Calculated properties

* MgHfPtZn in F-43m, -1.5% biaxial strain in the (001) plane: MACE-MPA-0 (machine-learned potential) lowest q = 0 optical phonon frequency ν_opt (minus sign if imaginary) 91.86 cm⁻¹
* HfPdCuGe2 in #119: HSE06 hybrid DFT lowest q = 0 optical phonon frequency ν_opt (minus sign if imaginary) 91.55 cm⁻¹